DFT results

Crystal & Space group & Method & Remark & LuSc3O6–LuAl3O6 mixing energy (R3 endmembers as reference) [meV per atom] \\
\hline
lutetium scandium aluminum oxide (LuScAl2O6) & R3, #146 & hybrid DFT (HSE06) & doubtful: it includes the strain energy of another functional's geometry & -18.37 \\